## monoclinic Ta2O5 (tantalum(V) oxide) [C2/m, No. 12]
HSE06+D3(BJ) results
highest zone-centre vibration of the computed cell: 946.5 cm⁻¹

## orthorhombic CdHgZn4S2Te4 [C222, No. 21]
hybrid DFT (HSE06) results
highest zone-centre vibration of the computed cell: 253.6 cm⁻¹
energy of mixing from CdZn2STe2 and HgZn2STe2 in the I-4m2 structure: 0.001 meV/atom

## monoclinic Ba2CN2BrCl [Cm, No. 8]
DFT (r2SCAN) results
highest zone-centre vibration of the computed cell: 2007 cm⁻¹
energy of mixing from Ba2CN2Br2 and Ba2CN2Cl2 in the C2/m structure: 5.633 meV/atom

## orthorhombic KRbNa2Cd2Te4 [C222, No. 21]
DFT (r2SCAN) results
highest zone-centre vibration of the computed cell: 218.2 cm⁻¹
energy of mixing from RbNaCdTe2 and KNaCdTe2 in the I-4m2 structure: 0.572 meV/atom

## monoclinic AgCNS [Cm, No. 8]
DFT (r2SCAN) results
highest zone-centre vibration of the computed cell: 2204 cm⁻¹

## orthorhombic NbVNi4 [Cmmm, No. 65]
PET-OMat-S (machine-learned potential) results
highest zone-centre vibration of the computed cell: 266.3 cm⁻¹

## monoclinic LuClI2 [P2_1/m, No. 11]
r2SCAN+D3(BJ) results
highest zone-centre vibration of the computed cell: 235.1 cm⁻¹

## BaCl2 [P-62m]
DFT (r2SCAN) results
highest zone-centre vibration of the computed cell: 219.9 cm⁻¹